Calculated properties

r2SCAN+rVV10 run on β-Si₃N₄(0001) with NH₂ and NH coverages of 6.0 and 6.0 nm⁻², band of the less bonded N-H stretch of hydrogen-bonded NH2 bonded to Hf and Si (one mode per cell) at the reacting site after the step N-H* + HfI4 → N-HfI3* + HI, in-plane cell area of 1.5 nm² (remark: the product may have lower forms) finished: mean bond length ⟨r⟩ of the stretching bonds = 1.022 Å, longitudinal interatomic force constant (Cartesian IFC) of the bond = 38.1 eV/Å², H···I hydrogen bond distance = 2.76 Å
GGA-PBEsol run on a-SiO₂ (4.1 OH/nm²), band of the Si-O stretch of OH bonded to Si (the 3rd highest in wavenumber of 3 such; one mode per cell) at the reacting site after the step (O)2Hf(NEtMe)2* + H2O → (O)2Hf(NEtMe)(OH)* + HNEtMe (earlier: Hf(NEtMe)4 binds at O-H and loses NEtMe as HNEtMe, then the grafted group loses NEtMe as HNEtMe to another O-H), in-plane cell area of 1.5 nm² (remark: one small patch, and a learned potential made the glass; the product may have lower forms) finished: mean bond length ⟨r⟩ of the stretching bonds = 1.650 Å
rev-vdW-DF2 run on hydroxylated monoclinic HfO2(-111), with 2.3 terminal OH and 2.3 bridging OH per nm², band of the Zr-O stretch of O bonded to two Hf and Zr (mixed with the skeletal bend at Hf bonded to Cl and six O; one mode per cell) at the reacting site after the step O-H* + ZrCl4 → O-ZrCl3* + HCl, 1.3 nm² cell (remark: the product may have lower forms) finished: mean bond length ⟨r⟩ of the stretching bonds = 2.006 Å
GGA-PBEsol run on uncovered (0001) face of ruthenium, band of the symmetric Ru-Al stretch of Al bonded to C, O and three Ru (mixed with the skeletal bend at Al bonded to C, O and three Ru; motion of the slab's own bonds; one mode per cell) at the reacting site after the step AlMe2(OiPr) → AlMe(OiPr)* + Me*, in-plane cell area of 1.0 nm² (remark: the product may have lower forms) finished: mean bond length ⟨r⟩ of the stretching bonds = 2.572 Å
r2SCAN+rVV10 run on a-InGaZnO₄ (6.9 OH/nm²), band of the N-H stretch of hydrogen-bonded NH bonded to C and Si (one mode per cell) at the reacting site before the step O-H* + O-SiH2(NHtBu)* → (O)2SiH2* + tBuNH2 (earlier: SiH2(NHtBu)2 binds at O-H and loses NHtBu as tBuNH2), in-plane cell area of 1.2 nm² (remark: one small patch, and a learned potential made the glass) finished: mean bond length ⟨r⟩ of the stretching bonds = 1.025 Å, longitudinal interatomic force constant (Cartesian IFC) of the bond = 36.6 eV/Å², H···O hydrogen bond distance = 2.00 Å